Calculations on aqueous [ReO3(C3H3O4)(H2O)2] (distorted octahedral, singlet, ligand bound by 1 carboxyl O, protonated at carboxyl O; ligand, in any protonation state: malonate) with B3LYP-D4/C-PCM with no outer waters yield a d(Re–O_carboxyl) of 2.083 Å, a Re–oxo bond length of 1.715 Å, a length of the shortest Re–OH₂ bond of 2.238 Å and a max. rhenium–water bond length r(Re–O_w) of 2.259 Å.